Calculated properties

crystal, system, method, remark, result
Cu(100) clean surface, "reaction H2O → OH* + H* (dissociative adsorption), slab model with a 1.01 nm² lateral cell", r2SCAN+rVV10, -, net charge of the reacting O atom from Bader analysis of the transition state -1.14 e; net charge of the reacting H atom from Bader analysis of the transition state 0.12 e
hydroxylated α-cristobalite SiO2(101) with 4.9 single silanols per nm², "reaction O-H* + V(NEtMe)4 → O-V(NEtMe)3* + HNEtMe (first ligand exchange), slab model with a 1.63 nm² lateral cell", r2SCAN+rVV10, the saddle covers only a later part of the step, net charge of the reacting O atom from Bader analysis of the transition state -1.59 e; net charge of the reacting H atom from Bader analysis of the transition state 0.47 e; net charge of the reacting V atom from Bader analysis of the transition state 1.89 e; net charge of the reacting N atom from Bader analysis of the transition state -1.16 e